First-principles data

r²SCAN+rVV10 predicts that YTeSe [#71] has a T_lum (film thickness 10 nm) of 63 %.